ωB97M-V/C-PCM//B3LYP-D4 run on Ge–H hydrolysis of GeH3-H (aqueous, NH3-assisted), reactants plus 3 explicit H2O, etchant conc. 1 M, direct non-adduct route (remark: this method missed its lab check; the change with temperature is unreliable; ωB97M-V's barriers for Ge and SiGe are far above those from measured etch rates) finished: log10 of the Eyring rate per bond in s⁻¹ (80 °C, 1 mol/L of etchant) = -10.9
PBEsol run on zinc grain boundary diffusion in fcc rhodium at the Σ9 (221)[1-10] symmetric tilt GB (remark: the same calculation in r2SCAN missed its lab check) finished: activation energy including any defect formation (along [1-10]) = 2.06 eV, activation energy including any defect formation (along [11-4]) = 2.36 eV, activation energy in the easiest direction minus the bulk's = -1.76 eV, activation energy in the easiest direction minus the bulk's, plus the segregation energy = -1.88 eV
r2SCAN run on WN (Pm-3m), potassium substituting for tungsten finished: Bader charge of K = 0.60 e, magnetic moment of K = 0 μB, relaxation volume = 9.9 Å³, shortest K-N distance = 2.27 Å
HSE06 ΔSCF on r²SCAN geometries run on ZnSe, indium–vacancy complex (In_Zn–V_Zn), charge -1, atom: In with 4 Se at 2.53 to 2.62 Å, part of the defect (remark: such values missed their lab check, which had only other elements) finished: core-level In 3d binding-energy shift (relative to In on Zn's site at charge +1) = -0.80 eV
r2SCAN run on monoclinic ZrO2 (P21/c), vanadium substituting for zirconium, spin state with total moment 2 μB for defect charge -1 and 3 μB for defect charge -2 (remark: the host also self-traps holes; from an extrapolated curve; such barriers missed their lab check, and real ones can be far lower) finished: Marcus capture barrier (hole capture at charge -2) = 2.36 eV
HSE06 run on O vacancy near the interface of Hf0.5Zr0.5O2/SiO2 on the (001) surface of Si, 0.6 Å into the amorphous SiO2 from interface 2, the first interface of SiO2 with Hf0.5Zr0.5O2, at a site bonded to 2 Si (remark: one site in one model) finished: net spin moment (charge state +2) = 0.00 μB, shortest distance across the vacancy, Si-Si (charge state +2) = 4.22 Å
rev-vdW-DF2//r²SCAN+rVV10 run on MgF2(110), ligand transfer F* + GeCl4 → Cl* + GeFCl3, which hands Cl to a top Mg atom (originally bonded to 5 F), 1.58 nm² cell (remark: not checked against measurements) finished: adsorption energy before reaction (negative if bound) = -0.60 eV
rev-vdW-DF2//r²SCAN+rVV10 run on bare HfO2(-111) slab of the monoclinic polymorph, reaction CCTBA → CO* + C11H10Co2O5* (dissociative adsorption), in-plane supercell area 1.31 nm² (remark: not checked against measurements) finished: reaction energy (from the separated reactants to the product) = 0.32 eV, reaction energy (from the separated reactants to the product, at the best site found) = -0.72 eV
r2SCAN run on 4H-SiC (P63mc), scandium–fluorine complex (Sc_Si–F_i), 4H polytype, charge -2, Cs symmetry, local vibrational mode: the 2nd highest of 4, mostly of atoms other than the defect's F finished: harmonic wavenumber = 1053 cm-1, harmonic wavenumber (¹³C in place of ¹²C at a C 2.24 Å from the defect's F) = 1021 cm-1
optB88-vdW//rev-vdW-DF2 run on SiH3SiH2–H bond-breaking step Si2H6* → SiH3SiH2* + H* on Si-terminated NiSi2(111) with 5.2 CH2CHCH2 nm⁻² preadsorbed, slab cell with a surface area of 1.15 nm² (remark: the same calculation in rev-vdW-DF2 missed its lab check on clean surfaces' barriers; the surface itself rearranges; the layer rearranges into a lower form than its reference; the layer has a lower arrangement that the search missed; counts from the reactant's rearranged layer; the search may have missed a lower arrangement of the layer) finished: activation barrier from the adsorbed reactant = 1.68 eV
PBE0-D3(BJ)//ωB97X-D3(BJ) run on the gas-phase protolysis ReF6 + HCOOH → Re(HCOO)F5 + HF (remark: the same calculation in ωB97M-V missed its lab check on activation energies; strong spin-orbit coupling is left out) finished: activation enthalpy at 298 K (from separated reactants, doublet path) = 41.0 kJ/mol
rev-vdW-DF2 run on WSSe (Se-W-S upward) sliding atop WSSe (S-W-Se upward) from AbA BcB to AbA CaC stacking, 2 GPa pressure applied perpendicular to the layers, first letter is the lowest site, anion sites in capitals (remark: not checked against measurements; sensitive to the choice of valence shells) finished: sliding barrier = 26.35 meV per unit cell, sliding barrier per area = 2.910 meV/Å², peak interlayer shear stress = 784 MPa
rev-vdW-DF2 run on CN* on Ni/Si-terminated NiSi(111) finished: shortest bond from adsorbate C to surface Ni = 1.88 Å, shortest bond from adsorbate N to surface Si = 1.84 Å, C-N bond length within the adsorbate = 1.32 Å
transition-state theory with Eckart tunneling on ωB97M-V//ωB97X-D3(BJ) run on gas-phase reaction of the precursor Rh(C2H4)2(acac) with the co-reactant SiH2Cl2, giving Rh(SiH2Cl)(C2H4)2(acac)Cl by oxidative addition, acac: acetylacetonate (remark: this method missed its lab check on rates; part of the path wasn't followed, so the barrier may be higher; may be far slower at low pressure) finished: log10 of the reaction probability per collision (100 °C, high-pressure limit) = -15.9, log10 of the reaction probability per collision (200 °C, high-pressure limit) = -13.8, log10 of the reaction probability per collision (300 °C, high-pressure limit) = -12.4, log10 of the reaction probability per collision (400 °C, high-pressure limit) = -11.5
r2SCAN run on RuSi (Pm-3m), palladium diffusion by exchange with a vacancy, substitutional on the Si site, paired with V_Si finished: Bader charge of Pd (at the transition state) = -0.22 e, magnetic moment of Pd (at the transition state) = 0 μB, relaxation volume (at the transition state) = 5.8 Å³, shortest Pd-Ru distance (at the transition state) = 2.40 Å
LC-ωPBE-D3(BJ)/SMD//B3LYP-D4 run on the aqueous cleavage of the Ge-Ge bond of Ge(GeH3)(OH)2-GeH3 (a cluster model of germanium) by OH⁻, 4 further explicit waters, etchant at 1 mol/L, associative path (remark: this method missed its lab check) finished: Gibbs energy of the product complex relative to the separated reactants (25 °C) = 5.0 kJ/mol
PBE0-D3(BJ) on r²SCAN+rVV10 geometries run on non-crystalline GeS2, reaction S-S + H2O → S-OH + H-S of one molecule with one S-S bond, representative 2.02 Å S–S bond, attacked S with 1 S + 1 Ge neighbours, leaving S with 1 S + 1 Ge at 105° to the bond (remark: not checked against measurements; a learned potential made the glass) finished: energy of the molecule beside the bond before it reacts (relative to the free gas and the empty glass) = -0.32 eV
r²SCAN-D4/SMD//B3LYP-D4 run on Ge(OGeH3)2(OH)–OGeH3 + H3O⁺(aq) (Ge–O acid hydrolysis, GeO2 cluster model), 1 M etchant, 3 more waters treated explicitly, associative channel (remark: this method missed its lab check; probably too high, as the hydronium must stay beside the bond) finished: Gibbs energy of the reactant complex relative to the separated reactants (25 °C) = 11.7 kJ/mol, Gibbs energy of the first transition state relative to the separated reactants (Ge-O forms and H transfer, 25 °C) = 37.2 kJ/mol, Gibbs energy of the first intermediate relative to the separated reactants (adduct, 25 °C) = 31.9 kJ/mol, Gibbs energy of the second intermediate relative to the separated reactants (adduct, 25 °C) = 34.0 kJ/mol, Gibbs energy of the third intermediate relative to the separated reactants (adduct, 25 °C) = 44.2 kJ/mol, Gibbs energy of the fourth intermediate relative to the separated reactants (adduct, 25 °C) = 38.2 kJ/mol
rev-vdW-DF2 run on SiF3N(CH3)2(ads) → N(CH3)2(ads) + SiF3(ads) on Mo5Si3(110) with Si termination (remark: DFT didn't follow the whole path) finished: N-Si distance in the transition state (breaking bond) = 1.81 Å, magnitude of the transition state's imaginary frequency (rigid slab) = 66 cm-1, net Bader charge on the adsorbate in the transition state = -0.13 e, zero-point correction to the forward barrier = 0.00 eV
LC-ωPBE-D3(BJ)/SMD//B3LYP-D4 run on aqueous oxidation of the Ge-Si bond of GeH2-Si on an edge of a ten-atom cage cut from silicon and capped with H, as on a (100) face, with Si elsewhere (a cluster model of SiGe) by H2O2, 1 M etchant, +3 explicit H2O, multi-step oxidation (remark: this method missed its lab check; ωB97M-V's barriers for Ge and SiGe are far above those from measured etch rates) finished: Gibbs energy barrier at 25 °C (largest rise from the reactants or any minimum reached first) = 157.5 kJ/mol, log10 of the Eyring rate per bond in s⁻¹ (25 °C, 1 mol/L of etchant) = -14.8
B3LYP-D4/C-PCM with no outer waters run on aqueous [Mn(C2H3O2)2(H2O)3], distorted octahedral, sextet, ligand bound by 3 carboxyl O; ligand, in any protonation state: acetate finished: shortest bond length from Mn to the ligand's carboxyl O = 2.109 Å, longest bond length from Mn to the ligand's carboxyl O = 2.266 Å, shortest bond length from Mn to water = 2.221 Å, longest bond length from Mn to water = 2.245 Å
r²SCAN+rVV10//rev-vdW-DF2 run on step SiH4* + Cl* → SiH3* + HCl* on the C54 TiSi2(131) surface terminated by Si/Ti (setting a < b < c) (remark: the same calculation in rev-vdW-DF2 missed its lab check; the path's real top is probably higher; probably too high; only an estimate, as no saddle converged; a reactant or product has no intact minimum) finished: activation barrier from the separately adsorbed reactants = 1.92 eV
r2SCAN run on amorphous indium gallium zinc oxide with an atomic ratio of In:Ga:Zn = 5:1:3, In atom (with a share of the trapped electrons; neighbours O at 2.12, 2.18, 2.30 and 2.52 Å; nearest metal Zn at 3.11 Å; 3.77 Å from the defect) at interstitial H (charge -1; as a hydroxyl; nearest metals Zn at 2.5 Å, Zn at 2.8 Å, In at 2.8 Å, In at 2.8 Å and Zn at 2.8 Å) (remark: such values missed their lab check, which had only other elements; a learned potential made the glass; it may ionize in a larger cell; metals trap two of the electrons, and in HSE06 such forms are almost never as stable as charge +1; includes a lasting rearrangement of the glass; the sign means little, as η is near 1) finished: quadrupole coupling C_Q of ¹¹⁵In = -176 MHz, field-gradient asymmetry η = 0.94
DD-PBE0 on HSE06 geometries run on Si, indium–platinum complex (In_Si–Pt_Si), charge 0, spin 1/2, about Cs symmetry, nucleus: Si with 1 Pt at 2.32 Å and 3 Si at 2.34 to 2.39 Å, 4.02 Å from the atom with the most spin, mean of 2 alike (remark: the isotropic part lacks core polarization) finished: isotropic ²⁹Si hyperfine coupling a = -16.6 MHz, axial ²⁹Si hyperfine coupling b (A∥ = a + 2b) = -6.09 MHz
rev-vdW-DF2 run on β-Si3N4(0001) covered with NH2 (6.0 nm⁻²) and NH (6.0 nm⁻²), band of the twist of NH2 bonded to Hf and Si (mixed with the N-N stretch of NH2 bonded to Hf and N; wag of NH2 bonded to Hf and N; the higher in wavenumber of 2 such; 2 modes per cell) at the reacting site after the step N-HfCl3* + N2H4 → N-HfCl2(NHNH2)* + HCl (earlier: HfCl4 binds at N-H and loses Cl as HCl), 1.5 nm² per periodic cell (remark: not checked against measurements; the product may have lower forms) finished: infrared intensity (per cell, field normal to the surface) = 4.9 km/mol
harmonic transition-state theory on rev-vdW-DF2 run on HCl* → Cl* + H* on Si-terminated tetragonal WSi2(112) with 12.1 preadsorbed F atoms per nm², slab cell with a surface area of 1.24 nm² (remark: this method missed its lab check on clean surfaces' barriers; the surface itself rearranges; the layer has a lower arrangement that the search missed; the layer rearranges into a higher form than its reference, and a lower one may exist; the search may have missed a lower arrangement of the layer; may include a further rebuilding of the surface; the saddle is mainly another motion than the bond's breaking) finished: log10 of the forward rate constant in s⁻¹ (200 °C) = 2.5, log10 of the forward rate constant in s⁻¹ (300 °C) = 4.2, log10 of the forward rate constant in s⁻¹ (400 °C) = 5.3
r2SCAN run on V_Si near the SiO2/4H-SiC(1-100) interface, 1.0 Å into the 4H-SiC from interface 1, at a site bonded to 3 C + 1 O, Fermi level at the VBM of 4H-SiC, against Si (remark: one site in one model; includes a wider rearrangement of the stack; its rebonding leaves an atom further out short of a bond; not converged with the cell's size; not checked against measurements) finished: formation energy (charge -2) = 10.71 eV, formation energy (charge -3) = 13.92 eV
r²SCAN with semicore states run on amorphous indium gallium zinc oxide with an atomic ratio of In:Ga:Zn = 2:1:1, O atom (bonded to 3 In and 1 Ga at 1.93 to 2.22 Å), melt-quench model no. 8, without defects (remark: such values missed their lab check; a learned potential made the glass) finished: quadrupole coupling C_Q of ¹⁷O = -2.04 MHz
LAK on r²SCAN geometries run on amorphous In-Ga-Zn oxide (In:Ga:Zn = 2:3:1), O atom (bonded to 1 In and 3 Ga at 1.88 to 2.40 Å), defect-free, quenched sample 3 (remark: such values missed their lab check; a learned potential made the glass) finished: quadrupole coupling C_Q of ¹⁷O = 3.12 MHz
HSE06 ΔSCF on r²SCAN+rVV10 geometries run on bare Cu2O(111), C atom (bonded to 3 H and C) of intact adsorbed acetic acid, coverage 0.81 per nm² (remark: not checked against measurements; another termination may be more stable; the surface is metastable, as it has a lower form; includes a rearrangement of the slab; less sure, as electrons probably drifted into a level that the hole pulls down) finished: core-level C 1s binding-energy shift (relative to C bonded to 3 H and C in gaseous AcOH) = -0.33 eV
HSE06 on r²SCAN geometries run on amorphous indium gallium zinc oxide with an atomic ratio of In:Ga:Zn = 3:1:1, O atom (bonded to 2 In and 2 Zn; 1.64 Å from the defect) at an O vacancy holding two H (charge +2; as one H on metal and a hydroxyl; the missing O was bonded to 3 In and 1 Zn; nearest metals In at 2.1 Å, In at 2.2 Å, Zn at 2.7 Å, In at 2.7 Å and Zn at 2.9 Å) (remark: such values missed their lab check; a learned potential made the glass) finished: quadrupole coupling C_Q of ¹⁷O = -2.92 MHz
LAK on r²SCAN geometries run on amorphous In-Ga-Zn oxide (In:Ga:Zn = 2:1:3), O atom (neighbours Zn at 1.88 Å (which has 4 O), Zn at 1.91 Å (4 O), Zn at 1.93 Å (4 O); 2.98 Å from the defect) at an O vacancy (charge 0; the missing O was bonded to 2 In, 1 Ga and 1 Zn; nearest metals In at 2.3 Å, In at 2.4 Å, Zn at 2.5 Å, Ga at 3.0 Å and Zn at 3.2 Å) (remark: such values missed their lab check; a learned potential made the glass) finished: quadrupole coupling C_Q of ¹⁷O = 5.28 MHz, field-gradient asymmetry η = 0.27